Computed values

Zr(NMe2)4 adsorbed on amorphous InGaZnO4 with 6.9 OH per nm², associative (non-dissociative) adsorption at 0.86 nm⁻² by r2SCAN+rVV10 (remark: one small patch, and a learned potential made the glass; the surface is metastable, as it has a lower form; at best metastable, as a reacted form is lower in r2SCAN+rVV10) -> deformation energy of the surface 1.44 eV, deformation energy of the adsorbate 1.09 eV, interaction energy of the deformed adsorbate and surface -5.25 eV, nonlocal dispersion term of the adsorption energy -0.96 eV
tricarbonyl(2,3-dimethylbutadiene)ruthenium adsorbed on Si0.5Ge0.5(100)-(2×1), with one H on each dimer atom, associative (non-dissociative) adsorption at 0.82 nm⁻² by r2SCAN+rVV10 (remark: one random arrangement of the alloy) -> deformation energy of the surface 0.01 eV, deformation energy of the adsorbate 0.01 eV, interaction energy of the deformed adsorbate and surface -0.58 eV, nonlocal dispersion term of the adsorption energy -0.46 eV
InMe3 adsorbed on α-cristobalite SiO2(101) with 4.9 F per nm², associative (non-dissociative) adsorption at 0.61 nm⁻² by r2SCAN+rVV10 -> deformation energy of the surface 0.02 eV, deformation energy of the adsorbate 0.01 eV, interaction energy of the deformed adsorbate and surface -0.52 eV, nonlocal dispersion term of the adsorption energy -0.26 eV
TiN(111) with a full layer of O in place of the next N layer, with adsorbed H2, associative (non-dissociative) adsorption at 1.08 nm⁻² by r2SCAN+rVV10 (remark: an idealized termination) -> deformation energy of the surface 0.00 eV, deformation energy of the adsorbate 0.00 eV, interaction energy of the deformed adsorbate and surface -0.04 eV, nonlocal dispersion term of the adsorption energy -0.04 eV, zero-point energy change on adsorption 0.03 eV, highest harmonic wavenumber of the adsorbate 4411 cm-1
H2S adsorbed on bare MgO(100), coverage 0.71 per nm², intact by r2SCAN+rVV10 (remark: at best metastable, as a reacted form is lower in r2SCAN+rVV10) -> deformation energy of the surface 0.06 eV, deformation energy of the adsorbate 0.06 eV, interaction energy of the deformed adsorbate and surface -0.51 eV, nonlocal dispersion term of the adsorption energy -0.13 eV, zero-point energy change on adsorption 0.04 eV, highest harmonic wavenumber of the adsorbate 2687 cm-1
CH4 on clean Co(0001), associative (non-dissociative) adsorption at 1.19 nm⁻² by r2SCAN+rVV10 -> deformation energy of the surface 0.00 eV, deformation energy of the adsorbate 0.00 eV, interaction energy of the deformed adsorbate and surface -0.16 eV, nonlocal dispersion term of the adsorption energy -0.12 eV, zero-point energy change on adsorption 0.01 eV, highest harmonic wavenumber of the adsorbate 3134 cm-1
SiMe3(NH2) adsorbed on bare Cu(111), associative (non-dissociative) adsorption at 1.14 nm⁻² by r2SCAN+rVV10 -> deformation energy of the surface 0.09 eV, deformation energy of the adsorbate 0.10 eV, interaction energy of the deformed adsorbate and surface -1.20 eV, nonlocal dispersion term of the adsorption energy -0.43 eV
TiI4 adsorbed on bare cubic TaN(100), distorted, coverage 0.65 per nm², intact by r2SCAN+rVV10 (remark: distant slab atoms move, so it may depend on the cell's size; the thin slab distorts; the surface is metastable, as it has a lower form) -> deformation energy of the surface 1.50 eV, deformation energy of the adsorbate 3.08 eV, interaction energy of the deformed adsorbate and surface -10.01 eV, nonlocal dispersion term of the adsorption energy -1.06 eV, zero-point energy change on adsorption 0.02 eV, highest harmonic wavenumber of the adsorbate 239 cm-1
CF3 adsorbed on bare C54-TiSi2(001), coverage 0.64 per nm², intact by r2SCAN+rVV10 (remark: the thin slab distorts; the surface is metastable, as it has a lower form) -> deformation energy of the surface 0.15 eV, deformation energy of the adsorbate 0.57 eV, interaction energy of the deformed adsorbate and surface -3.44 eV, nonlocal dispersion term of the adsorption energy -0.21 eV, zero-point energy change on adsorption 0.02 eV, highest harmonic wavenumber of the adsorbate 1160 cm-1
SiH4 on bare La2O3(0001) in its hexagonal polymorph, associative (non-dissociative) adsorption at 0.83 nm⁻² by r2SCAN+rVV10 -> deformation energy of the surface 0.21 eV, deformation energy of the adsorbate 0.86 eV, interaction energy of the deformed adsorbate and surface -1.64 eV, nonlocal dispersion term of the adsorption energy -0.21 eV, zero-point energy change on adsorption 0.06 eV, highest harmonic wavenumber of the adsorbate 2023 cm-1
MoO2Cl2 adsorbed on Si(100)-(2×1), with one H on each dimer atom, coverage 0.85 per nm², intact by r2SCAN+rVV10 (remark: at best metastable, as a reacted form is lower in r2SCAN+rVV10) -> deformation energy of the surface 0.02 eV, deformation energy of the adsorbate 0.03 eV, interaction energy of the deformed adsorbate and surface -0.49 eV, nonlocal dispersion term of the adsorption energy -0.32 eV, zero-point energy change on adsorption 0.01 eV, highest harmonic wavenumber of the adsorbate 1022 cm-1
SiF2 on clean W(110), associative (non-dissociative) adsorption at 0.88 nm⁻² by r2SCAN+rVV10 -> deformation energy of the surface 0.15 eV, deformation energy of the adsorbate 0.13 eV, interaction energy of the deformed adsorbate and surface -3.32 eV, nonlocal dispersion term of the adsorption energy -0.28 eV, zero-point energy change on adsorption 0.05 eV, highest harmonic wavenumber of the adsorbate 887 cm-1
WCl6/a-HfO2 with 6.7 surface OH groups per nm², associative (non-dissociative) adsorption at 0.84 nm⁻² by r2SCAN+rVV10 (remark: one small patch, and a learned potential made the glass; at best metastable, as a reacted form is lower in r2SCAN+rVV10; a bond of the surface opens) -> deformation energy of the surface 4.50 eV, deformation energy of the adsorbate 3.88 eV, interaction energy of the deformed adsorbate and surface -9.74 eV, nonlocal dispersion term of the adsorption energy -0.60 eV
Hf(OMe)4 adsorbed on β-Si3N4(0001) with 6.0 NH2 and 6.0 NH per nm², associative (non-dissociative) adsorption at 0.67 nm⁻² by r2SCAN+rVV10 -> deformation energy of the surface 0.38 eV, deformation energy of the adsorbate 0.68 eV, interaction energy of the deformed adsorbate and surface -2.30 eV, nonlocal dispersion term of the adsorption energy -0.48 eV
SiH3(NiPr2) adsorbed on the Ru(0001)(2×2)-O surface with O in hcp hollows at 1/4 ML, associative (non-dissociative) adsorption at 0.99 nm⁻² by r2SCAN+rVV10 (remark: at best metastable, as a reacted form is lower in r2SCAN+rVV10) -> deformation energy of the surface 0.04 eV, deformation energy of the adsorbate 0.26 eV, interaction energy of the deformed adsorbate and surface -1.88 eV, nonlocal dispersion term of the adsorption energy -0.62 eV
MeSH adsorbed on a free monolayer of MoS2, coverage 0.72 per nm², intact by r2SCAN+rVV10 -> deformation energy of the surface 0.00 eV, deformation energy of the adsorbate 0.00 eV, interaction energy of the deformed adsorbate and surface -0.27 eV, nonlocal dispersion term of the adsorption energy -0.18 eV, zero-point energy change on adsorption 0.02 eV, highest harmonic wavenumber of the adsorbate 3136 cm-1